Calculated properties

Cd<sub>2</sub>H<sub>2</sub>O<sub>3</sub>, nanosheet
functional: r2SCAN meta-GGA
a: 3.431 angstrom
geometric thickness (center to center of the outermost atoms): 6.833 angstrom

V4Al3 (I4/mmm)
functional: r²SCAN+rVV10
remark: doubtful: it includes the strain energy of another functional's geometry
ΔE<sub>f</sub>: -0.23 eV per atom

Al<sub>2</sub>Cu<sub>4</sub>Ni (Cm), (010) surface plane, 3.6 Å film
functional: DFT-LDA
remark: doubtful: it includes the strain energy of another functional's geometry
surface energy γ: 1.97 J/m^2

Cd<sub>2</sub>SSe<sub>7</sub>Te<sub>2</sub>Zn<sub>8</sub> (C2)
functional: HSE06 hybrid DFT
remark: doubtful: it includes the strain energy of another functional's geometry
ΔH<sub>mix</sub> relative to CdZn<sub>4</sub>Se<sub>4</sub>Te (Imm2) and CdZn<sub>4</sub>S<sub>4</sub>Te (Imm2): 2.135 meV atom⁻¹

As<sub>3</sub>BiLa<sub>4</sub>O<sub>4</sub>Ti<sub>2</sub>Zn<sub>2</sub> (Fmm2)
functional: PBEsol+DMFT
maximum PM-phase persistent d-shell moment: 0.463 μ_B
largest unscreened (instantaneous) d-shell local moment: 1.710 μ_B
quasiparticle mass enhancement factor m*/m<sub>b</sub>: 1.320

thortveitite-type Sc2Ge2O7 (C2/m), Y substituting for Sc, 1 in 6
functional: MACE-MPA-0 (machine-learned potential)
substitution energy E<sub>sub</sub>: -0.50 eV

Ge1 O8 Sc1 Si1 Ta1 (I-4m2, tetragonal), Nb_Ta defect, 1 in 4
functional: DFT (PBEsol)
substitution energy E<sub>sub</sub>: 0.64 eV

MoNbTe<sub>8</sub>V<sub>2</sub> (Pmm2), neutral H at an interstitial site (H<sub>i</sub>), 24-atom cell, from the pure elements
functional: r²SCAN+rVV10
E<sub>f</sub>: -0.44 eV